Calculated properties

PET-OMat-S (machine-learned potential) run on SrScSb [P4/nmm, no. 129] (remark: without LO-TO splitting) finished: highest-frequency Γ mode without LO–TO splitting = 211 cm⁻¹
ωB97X run on Cu₂CdGeTe₄ [Fmm2, no. 42] finished: theoretical electronic band gap = 4.59 eV
r2SCAN meta-GGA run on ilmenite NiTiO3 [R-3] finished: a-axis length = 5.030 Å, length of lattice vector c = 13.73 Å; vs lab value: a = 5.044, c = 13.819 Å (ilmenite)
HSE12 run on Ba3WO6 [C2/m], (010) surface, 12.1 Å film finished: theoretical smallest valence-to-conduction band gap at the same k-point = 4.356 eV
HSE06 hybrid DFT run on MgTl2SiSe4 [I-42m], (100) surface, 4.0 Å film finished: theoretical electronic band gap = 1.51 eV
r2SCAN+SOC run on Ba₂TiNbO₆ [Fm3̄m, no. 225], neutral vacant Ba site (Va_Ba), supercell size: 40 atoms, reference: pure elements finished: E_f = 4.03 eV
HSE06 hybrid DFT run on V₇Pt [Im3̄m, no. 229], Ni substitutional on Pt (Ni_Pt), 1 of 4 replaced finished: DOS near E_F (about ±0.4 eV) = 0.826 states/eV per atom
r2SCAN+SOC run on MgAg₂Sn [P4/mmm, no. 123], In substitutional on Sn (In_Sn), 1 of 8 replaced (remark: doubtful: it includes the strain energy of another functional's geometry) finished: energy of substitution = -0.16 eV
HISS run on Ti₃Sn [Pm3̄m, no. 221] finished: DOS near E_F (about ±0.4 eV) = 0.771 states/eV per atom
GGA-PBEsol run on ordered CoGa₀.₇₅Al₀.₂₅ [P4/mmm, no. 123] finished: frequency of the lowest Γ-point optical mode (negative values denote imaginary frequencies) = 104.0 cm⁻¹
r2SCAN meta-GGA run on (112̄0)-oriented CrAlF₆ surface [R3̄, no. 148], 5.0 Å slab finished: ionization energy = 8.44 eV
PET-OMat-S (machine-learned potential) run on ZrCuAl [P6̄2m, no. 189] finished: bulk modulus K = 116 GPa
HISS run on (112̄0)-oriented KCuCl₂ surface [R3̄m, no. 166], 9.7 Å slab finished: theoretical electronic band gap = 5.46 eV
N12-SX run on Hf₄PtS₁₀ [C2/m, no. 12], isolated sheet, 2 layers thick finished: electron affinity (EA) = 4.62 eV
SOGGA11 run on Y₅Sb₃ [P6₃/mcm, no. 193], neutral vacant Y site (Va_Y) (15-fold site), 32-atom simulation cell, Sb-rich chemical potentials (remark: doubtful: it includes the strain energy of another functional's geometry) finished: E_f = 0.40 eV
r2SCAN meta-GGA run on Ga₅SbAs₂Se₃ [Pmm2, no. 25] finished: enthalpy of formation = -0.50 eV per atom